Simulation summary

1. cubic Ba₃AlO [Pm-3m]: DFT-LDA density of states within about 0.2 eV of the Fermi energy 0.938 states/eV per atom, VRH shear modulus G 19.86 GPa, E_Hill 51.18 GPa, C11 69.11 GPa, C12 25.84 GPa, C44 18.76 GPa